Calculations on Sr4Sn3O10 (space group I4/mmm) with DFT-r2SCAN yield a mean electron effective mass of 0.34 electron masses.